Computed values

At the r²SCAN+rVV10 level, a 2D sheet of 3R-MoSe$_2$ (4 layers) (remark: doubtful) shows a CBM effective mass of 0.52 m0.